Task: estimate the DD-RSH-CAM result for nickel in an interstitial position in ferroelectric LiTaO3 (space group R3c) (remark: a lower state may be missing; this method missed its lab check on levels).
Answer: emission width at 300 K (electron capture at charge +3) 0.73 eV

Task: estimate the ωB97M-V/C-PCM//B3LYP-D4 result for Si-O bond breaking by HF(aq) plus H3O⁺(aq) in SiO2 modeled as a Si(OH)3-OSiF3 cluster (with 3 extra water molecules treated explicitly, 1 mol L⁻¹ preassembled etchant, via an associative pathway) (remark: this method missed its lab check).
Answer: Gibbs energy barrier at 25 °C (largest rise from the reactants or any minimum reached first) 57.7 kJ/mol and log10 of the Eyring rate per bond in s⁻¹ (25 °C, 1 mol/L of preassociated etchant) 2.7

Q: What does HISS + transition-state theory with a kT/h prefactor give for a Si3≡Si• dangling bond near the HfSiO4/Si(001) interface (0.6 Å into the Si from interface 1, the upper (001) face of Si against HfSiO4, total charge 0, reaction: Si• + H2O → Si-OH + H) (remark: one path at one site in one model; the released atom ends up bonded, not free; an end point may not be fully relaxed; more than one step, with one saddle converged; the path dips below its end; the products have a lower arrangement; not checked against measurements)?
A: The log10 of the zero-point-corrected reverse rate per second (at 125 °C) is 4.8 and the log10 of the zero-point-corrected reverse rate per second (at 400 °C) is 8.4.

Q: What does optB88-vdW on rev-vdW-DF2 geometries give for an ordered monolayer of the alkyne C20H38 (R-C≡CH → RCC* + ½ H2, R = octadecyl) on bare Cu(100) (4.51 molecules per nm², 2 per cell) (remark: not checked against measurements; noisy by about 0.05 eV)?
A: The work function of the uncoated surface is 4.83 eV.

Task: estimate the r²SCAN result for interstitial nitrogen diffusion in NiSi (space group Pnma) (highest-lying saddle-point configuration for nitrogen migration in the [100] direction, with 2 Si and 2 Ni beside the migrating atom).
Answer: shortest N-Si distance 1.74 Å, shortest N-Ni distance 1.85 Å, distance of N from the nearest ideal Ni site 1.41 Å and length of N's hop 0.76 Å

Task: estimate the transition-state theory on rev-vdW-DF2//r2SCAN+rVV10 result for tricarbonyl(cycloheptatriene)molybdenum adsorbed on a full inhibitor layer of aniline (bound by aniline → C6H6N* + ½ H2; 2.6 per nm²), less one molecule per cell, on clean Mo(110) (A = 1.54 nm² per cell) (remark: not checked against measurements; the adsorbed molecule has taken so much charge that it has all but reacted; with estimated vibrations).
Answer: Arrhenius activation energy of molecular desorption (250 °C) 4.80 eV, log10 of the rate constant of molecular desorption in s⁻¹ (150 °C) -35.9, log10 of the rate constant of molecular desorption in s⁻¹ (250 °C) -24.9 and log10 of the rate constant of molecular desorption in s⁻¹ (350 °C) -17.5

Task: estimate the r2SCAN-D4//ωB97X-D3(BJ) result for gaseous Rh(Me-amd)2 (name: bis(N,N'-dimethylacetamidinato)rhodium) (remark: not checked against measurements; a ground state's spin is unsure).
Answer: adiabatic ionization energy 5.95 eV

Q: What does r²SCAN give for an arsenic dopant on a silicon site next to an oxygen-site vacancy in quartz (SiO2) (space group P3221) (total magnetization (μB): 0 for q = +1, 1 for q = 0, metastable minimum for q = +1)?
A: The mass-weighted displacement ΔQ between the charge states (+1/0) is 6.25 amu^½ Å and the largest displacement of an atom between the charge states (+1/0) is 0.54 Å.

Q: What does LC-ωPBE-D3(BJ)/SMD//B3LYP-D4 give for Si–Ge oxidation by HO2⁻(aq) in SiGe modeled as the SiH(GeH3)2-GeH3 cluster (3 more waters included explicitly, 1 mol dm⁻³ etchant, oxidation proceeds stepwise) (remark: this method missed its lab check; ωB97M-V's barriers for Ge and SiGe are far above those from measured etch rates)?
A: The Gibbs energy barrier at 25 °C (largest rise from the reactants or any minimum reached first) is 93.6 kJ/mol and the log10 of the Eyring rate per bond in s⁻¹ (25 °C, 1 mol/L of etchant) is -3.6.

Q: What does DFT-LDA give for a 5-layer stack of WSe2 in AbA BcB CaC AcA CaC stacking (stacking order: bottom → top, anions: uppercase) (remark: not checked against measurements)?
A: The valence band maximum relative to the vacuum above is -5.083 eV and the conduction band minimum relative to the vacuum above is -4.134 eV.

Task: estimate the transition-state theory on rev-vdW-DF2//r2SCAN+rVV10 result for the ligand transfer F* + SiHCl(CH3)2 → Cl* + SiHF(CH3)2, which hands Cl to a top Al atom (originally bonded to 5 F) on surface site with coordination number 5 on α-AlF3(01-12) (surface area of 1.92 nm² per cell) (remark: r2SCAN+rVV10 missed its lab check on barriers; the products lie above the transition state).
Answer: log10 of the rate of crossing the barrier in s⁻¹ (from the gas at 1 Torr, per free site, 150 °C) 2.8, log10 of the rate of crossing the barrier in s⁻¹ (from the gas at 1 Torr, per free site, 250 °C) 2.3, log10 of the rate of crossing the barrier in s⁻¹ (from the gas at 1 Torr, per free site, 350 °C) 1.9, log10 of the rate constant of crossing the barrier in s⁻¹ (from the adsorbed state, 150 °C) 4.9, log10 of the rate constant of crossing the barrier in s⁻¹ (from the adsorbed state, 250 °C) 6.3 and log10 of the rate constant of crossing the barrier in s⁻¹ (from the adsorbed state, 350 °C) 7.2

Task: estimate the r2SCAN+rVV10 result for ZrO2:(Lu,Nb) in the polar Pca2₁ phase, on 6.25% and 6.25% of cation sites respectively (unstressed, a single quasi-random Zr28Lu2Nb2O64 supercell, uniform P reversal in which polar and spacer layers trade places) (remark: this method missed its lab check; another path to the same state is lower; real films switch at far lower fields).
Answer: intrinsic coercive field from the path's steepest slope (forward) 14.5 MV/cm and intrinsic coercive field from the path's steepest slope (backward) 14.6 MV/cm